## amorphous SiO$_{2}$ functionalized with Si-CH$_{3}$ at 4.1 groups per nm², etch step (*O)3Si(CH3) + HCl(g) → (*O)2SiCl(CH3) + *OH (HCl breaking the Si-O back bond), at the Si that starts bonded to O at 1.62, O at 1.64, O at 1.67 and C at 1.85 Å, whose 1.62 Å bond breaks, 1.45 nm² cell
r2SCAN+rVV10 results
remark: may include the release of crowding strain; one patch of a glass that a learned potential made; one site of one small amorphous model; charges from the smooth valence density
total QTAIM charge of the gas-derived atoms with the reaction products adsorbed: -0.10 e